Calculated properties

crystal & space group & method & calculated smallest direct gap [eV] \\
\hline
AgCdAlTe3 & Cm & GW (G₀W₀@HSE06) & 1.622 \\